Computed values

- (110) MgZr3Pt2PdAl2 surface [Amm2, orthorhombic], 3.5 Å film: DFT-PBEsol VBM depth below vacuum 3.81 eV